pyrite-type SiN2 was studied in PBE0, where its calculated band gap equals 7.50 eV.